First-principles data

crystal  space group  case  theory  remark  result
amorphous GaZnO_x (Ga/Zn = 1/5)  -  Zn atom (neighbours O at 1.89, 1.95 and 2.01 Å; H at 1.64 Å; nearest metal Zn at 3.06 Å; 1.64 Å from the defect) at interstitial H (charge -1; as H on metal; nearest metals Zn at 1.6 Å, Zn at 1.8 Å, Zn at 1.9 Å, Zn at 3.3 Å and Zn at 3.4 Å)  HSE06 on r2SCAN geometries  such values missed their lab check; a learned potential made the glass; usually not the lowest form at this charge  C_Q (e²qQ/h) of ⁶⁷Zn 16.4 MHz; asymmetry parameter η of the electric field gradient tensor 0.82
a-MoO<sub>3</sub> surface (4.1 OH nm⁻²) representing the native oxide of molybdenum  -  reaction O-H* + Hf(NO3)4 → O-Hf(NO3)3* + HNO3, lateral cell area: 1.46 nm²  HSE06-D3(BJ)//r2SCAN+rVV10  r2SCAN+rVV10 missed its lab check on barriers; one patch of a glass that a learned potential made  activation barrier from the adsorbed state 0.54 eV; transition-state energy relative to the separated reactants -0.34 eV
isolated neutral Ca–Zn diatomic system  -  lowest electronic state found, relative to the separated-atom limit  scalar-relativistic ωB97M-V  not checked against measurements  interaction energy ΔE<sub>int</sub> at 0.2 Å 11109.4 eV; interaction energy ΔE<sub>int</sub> at 0.25 Å 6782.9 eV; interaction energy ΔE<sub>int</sub> at 0.3 Å 4365.5 eV; interaction energy ΔE<sub>int</sub> at 0.35 Å 2961.5 eV; interaction energy ΔE<sub>int</sub> at 0.4 Å 2105.7 eV; interaction energy ΔE<sub>int</sub> at 0.45 Å 1544.4 eV
isolated neutral O–Os diatomic system  -  lowest electronic state found, head-on collision, vs. center-of-mass energy  scalar-relativistic PBE0  not checked against measurements  r<sub>min</sub> at 300 eV 0.679 Å; r<sub>min</sub> at 1000 eV 0.4826 Å; r<sub>min</sub> at 3000 eV 0.3279 Å
amorphous Al2O3 with 7.2 OH per nm²  -  reaction MoCl5 → MoCl4* + Cl* at a full inhibitor layer of butanoic acid (bound by nPrCOOH + OH* → C4H7O2* + H2O; 4.5 per nm²), less one molecule per cell,, 1.11 nm² cell, gas at 10 Pa  transition-state theory on r2SCAN+rVV10  not checked against measurements; no saddle was found; one patch of a glass that a learned potential made; the product can fall back, so it assumes a further step that takes 1 s; the products lie above the transition state; the reference layer relaxed to a lower form; the slab has a lower form; with estimated vibrations  log10 of the net turnover frequency in s⁻¹ at 250 °C, neglecting competing reactions -13.0; log10 of the net turnover frequency in s⁻¹ at 400 °C, neglecting competing reactions -12.4; log10 of the net turnover frequency in s⁻¹ at 550 °C, neglecting competing reactions -12.7
c-[C(CH)CH(O)CHCCCH]* → CHCCHCCCHCHO* on Ru(10-11)  -  -  optB88-vdW//rev-vdW-DF2  the same calculation in rev-vdW-DF2 missed its lab check  activation barrier relative to the adsorbed reactant 1.03 eV
an isolated pair of neutral He and Cr atoms  -  lowest electronic state found, relative to the separate atoms  scalar-relativistic MP2  not checked against measurements  interaction energy ΔE<sub>int</sub> at 0.3 Å 492.7 eV; interaction energy ΔE<sub>int</sub> at 0.35 Å 336.9 eV; interaction energy ΔE<sub>int</sub> at 0.4 Å 236.8 eV; interaction energy ΔE<sub>int</sub> at 0.45 Å 171.0 eV; interaction energy ΔE<sub>int</sub> at 0.5 Å 126.8 eV; interaction energy ΔE<sub>int</sub> at 0.6 Å 74.91 eV
gaseous SiMe2(SiH3)⁺  -  singlet, cation of: dimethyl(silyl)silicon  ωB97X-D3(BJ)  -  Hirshfeld partial charge on the central silicon atom 0.59 e; Hirshfeld charge on each CH3 ligand 0.09 e; silyl group charge (Hirshfeld) 0.23 e
the gas-phase ion-pair formation e⁻ + Au(NH3) → Au⁻ + NH3⁺ + e⁻  -  -  PBE0-D3(BJ)//ωB97X-D3(BJ)  not checked against measurements  thermochemical threshold E<sub>th</sub>(0 K) 8.50 eV
otherwise H-covered Si(001)-2×1  -  band of the rock of SiH2 bonded to Cl and Ge (one mode per cell) at the reacting site after the step SiH2Cl2(g) → SiH2Cl* + Cl* (at neighbouring atoms of two dimers in one row (bare Ge and bare Ge)), 2.4 nm² cell  r2SCAN+rVV10  the product may have lower forms  harmonic frequency 475 cm^-1; harmonic wavenumber ν̃ of the deuterated analogue (D instead of H) 366 cm^-1
gaseous MoF(OH)⁺  -  quartet, cation of: fluoro(hydroxo)molybdenum  ωB97X-D3(BJ)  -  harmonic frequency 1 of 6 (lowest to highest) 140 cm^-1; harmonic frequency 2 of 6 (lowest to highest) 486 cm^-1; harmonic frequency 3 of 6 (lowest to highest) 625 cm^-1; harmonic frequency 4 of 6 (lowest to highest) 759 cm^-1; harmonic frequency 5 of 6 (lowest to highest) 871 cm^-1; harmonic frequency 6 of 6 (lowest to highest) 3767 cm^-1
indium gallium zinc oxide  P2/m, no. 10  Pt substitutional on Ga (Pt<sub>Ga</sub>), ordered cations, spin moment of 0 μB in the +1 charge state and 1 μB in the 0 charge state  HSE06  -  total mass-weighted distortion ΔQ (+1/0) 2.21 amu^½ Å; ΔR<sub>max</sub> between charge states +1 and 0 0.22 Å